We ran DFT (r2SCAN) on a Zn atom (bonded to 4 O at 1.95 to 2.11 Å) in amorphous In-Zn mixed oxide with a molar In-to-Zn ratio of 1:5 (defect-free, quenched sample 6) (remark: such values missed their lab check; a learned potential made the glass) and found that its quadrupole coupling C_Q of ⁶⁷Zn is 35.9 MHz and its field-gradient asymmetry η is 0.26.

We ran LAK on r²SCAN geometries on a Zn atom (bonded to 4 O; 2.96 Å from the defect) at an O vacancy holding two H (charge +2; as one H on metal and a hydroxyl; the missing O was bonded to 4 Zn; nearest metals Zn at 1.9 Å, Zn at 1.9 Å, Zn at 2.3 Å, Zn at 2.9 Å and Zn at 3.1 Å) in amorphous Ga-Zn mixed oxide with a molar Ga-to-Zn ratio of 1:5 (remark: such values missed their lab check; a learned potential made the glass) and found that its quadrupole coupling C_Q of ⁶⁷Zn is 32.7 MHz.

We ran DFT (r2SCAN) on a Zn atom (bonded to 5 O at 1.96 to 2.42 Å) in amorphous Ga-Zn oxide (Ga:Zn = 1:2) (defect-free, quenched sample 7) (remark: such values missed their lab check; a learned potential made the glass) and found that its quadrupole coupling C_Q of ⁶⁷Zn is -13.9 MHz and its field-gradient asymmetry η is 0.80.